Simulation summary

[RPBE//rev-vdW-DF2] reaction HI* → H* + I* on Rh(111) precovered with 1.9 (Cp) per nm², slab cell with a surface area of 1.57 nm² (remark: not checked against measurements): reaction energy with each species adsorbed separately = -2.00 eV
[optB88-vdW//rev-vdW-DF2] splitting of CCCH(O)O* into co-products HCOO* and C2* on the (100) face of iridium (remark: not checked against measurements): reaction energy with each species adsorbed separately = -0.87 eV
[optB88-vdW//rev-vdW-DF2] the reaction H2O* + Cl* → HCl* + OH* on Mo(110) precovered with 5.3 Cl per nm², 1.12 nm² cell (remark: not checked against measurements; the layer rearranges into a higher form than its reference, and a lower one may exist; an adsorbed state may be short-lived): reaction energy with each species adsorbed separately = 0.81 eV
[r2SCAN+rVV10//rev-vdW-DF2] reaction AlH(CH3)2* → Al(CH3)2* + H* on Al-terminated RuAl(100) precovered with 1.9 dmbd per nm², 1.61 nm² cell, dmbd: 2,3-dimethylbutadiene (remark: this method puts whole depositions too far uphill; the program warned about an electronic state): reaction energy with each species adsorbed separately = 0.16 eV
[HSE06-D3(BJ)//r2SCAN+rVV10] Ge(110) with one F bonded to every outermost Ge atom, etch step (*Ge)GeF3 + Br2(g) → *GeBr + GeBrF3(g) (Br2 breaking the last Ge-Ge back bond; once the site has reacted with 2 F2), 1.36 nm² slab cell (remark: not checked against measurements): energy change of reaction, separated reactants to products after desorption = -2.26 eV
[RPBE//rev-vdW-DF2] reaction Ni(Me-amd)2* → Ni(CH3NC(CH3)NCH2)(Me-amd)* + H* on Al-terminated Ni2Al3(10-11), Me-amd: N,N'-dimethylacetamidinate (remark: this method puts whole depositions too far uphill): reaction energy with each species adsorbed separately = -0.49 eV
[r2SCAN+rVV10//rev-vdW-DF2] CH2CHCHC* dissociation to CHCHCHC* + H* at the (0001) surface of cobalt (remark: not checked against measurements): reaction energy with each species adsorbed separately = -0.18 eV
[r2SCAN+rVV10//rev-vdW-DF2] bromine loss from adsorbed SiBr3N(CH3)2 (SiBr3N(CH3)2* → SiBr2N(CH3)2* + Br*) on the Mo/Si-terminated (110) slab of tetragonal MoSi2 (remark: not checked against measurements; an adsorbate has partly split): reaction energy with each species adsorbed separately = -0.49 eV
[RPBE//rev-vdW-DF2] reaction Ti(cyclo[CCHCHCHCH])(Cp)* → Ti(Cp)* + cyclo[CCHCHCHCH]* on N/Ti-terminated TiN(100) (remark: this method puts whole depositions too far uphill): reaction energy with each species adsorbed separately = 1.51 eV
[RPBE//r2SCAN+rVV10] a-Si3N4 (4.3 F nm⁻², 4.3 NH nm⁻²), etch step (*N)3SiF + CF4(g) → (*N)2SiF2 + *N(CF3) (CF4 breaking the Si-N back bond), at the Si atom initially bonded to one F (1.58 Å) and three N (1.73, 1.77, 1.80 Å), 1.73 Å bond cleaved, 1.16 nm² surface cell (remark: not checked against measurements; its edge-sharing tetrahedra may be unusually reactive; one patch of a glass that a learned potential made; one site of one small amorphous model; the surface is metastable, as it has a lower form): reaction energy from separated reactants to product = 1.71 eV
[r2SCAN+rVV10//rev-vdW-DF2] the reaction Si2H6* → 2 SiH3* on Si-terminated IrSi(011) (axes b < a < c) precovered with 2.5 CH2CHCH2 per nm², 1.57 nm² cell (remark: not checked against measurements; it may split as it lands): reaction energy with each species adsorbed separately = -3.40 eV
[RPBE//rev-vdW-DF2] Al(CH3)3I(ads) → Al(CH3)2I(ads) + CH3(ads) on Al/Cu-terminated θ CuAl2(101) (remark: this method puts whole depositions too far uphill; an adsorbate has partly split): reaction energy with each species adsorbed separately = -0.39 eV
[RPBE//r2SCAN+rVV10] 4H-SiC(0001), with one H on each top Si atom, etch step (*C)3Si• + CCl4(g) → (*C)3SiCl + CCl3(g) (the dangling bond taking Cl from CCl4), 0.98 nm² cell (remark: not checked against measurements; on the hexagonally stacked one of this polytype's two terraces): ΣE(isolated products) − ΣE(isolated reactants) = -1.64 eV, adsorbed product complex energy with respect to the isolated reactants = -1.50 eV, E_des of the gaseous product = -0.13 eV
[RPBE//r2SCAN+rVV10] bixbyite In2O3(111) after fluorination to 3.4 bridging F atoms per nm², etch step *InF + *O + HF(g) + HF(g) → *InF-F + *O-H + HF(g) (HF splitting its H-F bond over InF and O, with a second HF as the proton's relay), at a site with one In that starts bonded to O at 2.15, O at 2.16, O at 2.20, O at 2.25, O at 2.27 and F at 2.28 Å, 1.78 nm² cell (remark: not checked against measurements): ΣE(isolated products) − ΣE(isolated reactants) = -0.47 eV
[optB88-vdW//rev-vdW-DF2] reaction Zr(CH3)Cp2Cl* + H* → ZrCp2Cl* + CH4* on Al-terminated D023-ZrAl3(110) (remark: this method puts whole depositions too far uphill): reaction energy with each species adsorbed separately = -0.73 eV
[HSE06-D3(BJ)//r2SCAN+rVV10] SiO2(101) surface (α-cristobalite) bearing 4.9 OH/nm² as single silanols, reaction O-Mn(iPr-amd)* + NH3 → O-Mn(NH2)* + HiPr-amd (co-reactant's ligand exchange; following O-H* + Mn(iPr-amd)2 → O-Mn(iPr-amd)* + HiPr-amd; the grafted Mn is bonded to one O and one OH of the surface; iPr-amd = N,N'-diisopropylacetamidinato), in-plane supercell area 1.63 nm² (remark: not checked against measurements; other bonds change too): energy change on going from the separated reactants to the separated products = 0.00 eV